Sc2F3Br3 (R3), sheet, 2 layers; PBE+D3(BJ) (remark: doubtful); electron affinity χ: 3.2 eV
YSc2N3 (C2/m), neutral vacancy on the nitrogen sublattice (V(N)) (site 3 of 4), 24 atoms per supercell, pure elements as reference; PET-OMat-S+D3(BJ) (machine-learned potential); E_f: 3.8 eV
MoPt2-type VNi2, (001)-oriented surface, slab thickness = 7.4 Å; LDA; average nearest-neighbor distance: 2.432 angstrom; extent of the slab's atomic coordinates along the surface normal: 6.079 angstrom; shortest interatomic distance: 2.422 angstrom
Ga2AlPAs2 (Imm2); PBEsol; softest optical mode frequency at q = 0 (negative if unstable): 75.56 cm⁻¹